In2PSb (R3m), neutral P vacancy, 28-atom cell, from the pure elements
functional: DFT-r2SCAN
defect formation energy: 2.4 eV